* pristine Rh(111), surface Rh atom (bonded to 9 Rh, and to Cl of the adsorbate; level with the adsorbate-free surface's top heavy atom; one of 5 alike) beside reacted GaCl3 (split into ClGa (on Rh) and 2 × Cl (on Rh)), surface coverage 1.01 nm⁻²: r²SCAN ΔSCF on r²SCAN+rVV10 geometries (remark: its lab check passed, but had no case like this; other products may be lower) E$_B$(Rh 3d5/2) (E$_F$ = 0, calibrated to one experimental line) 306.93 eV, Rh 3d5/2 binding energy shift relative to the substrate peak -0.29 eV, initial-state Rh 3d5/2 chemical shift referenced to the substrate signal -0.36 eV, relaxation contribution to the Rh 3d5/2 chemical shift with respect to the substrate peak 0.07 eV